* Al2CS (P-3m1): r2SCAN+rVV10 formation energy from the elements -0.73 eV per atom
* monoclinic dinitrogen tetroxide, (101)-oriented surface: r2SCAN+rVV10 E$_{surf}$ 0.14 J m-2